[GW (G0W0@r2SCAN)] MgCd3Se3Te (P3m1): calculated energy gap = 1.38 eV
[HSE06] BeCd2O3 (Imm2): calculated energy gap = 1.91 eV
[PBE0-1/3] Ca2PtO4 (Cmmm): calculated energy gap = 4.77 eV
[r2SCAN] Cd₃MgS₂Se₂ (P3m1): calculated energy gap = 1.59 eV
[HSE06] In₃Al₂P₃Sb₂ (R3m), sheared by +2.25% between the [112̄0] and [0001] axes: calculated energy gap = 0.23 eV
[rev-vdW-DF2] BaIn2TeSe3 (C2): calculated energy gap = 1.51 eV
[GLLB-SC] Li2InGaS4 (I-4), at 8 GPa: calculated energy gap = 4.87 eV
[HISS] Ga₂NAs (R3m), P = 6 GPa: calculated energy gap = 0.00 eV
[HSE06] MgHg₂Cd₂S₅ (Imm2), using the MgHg₂Zn₂S₅ cell parameters: calculated energy gap = 1.71 eV
[HSE12s] ScGa2AlN4 (Pmm2), +3% uniaxial strain along [100], other dimensions held: calculated energy gap = 3.73 eV
[HISS] Ni₃Pd (Pm3̄m), using the Ni₃Fe cell parameters: calculated energy gap = 0.00 eV
[optB88-vdW] InGa₂AlP₄ (P4̄2m): calculated energy gap = 1.21 eV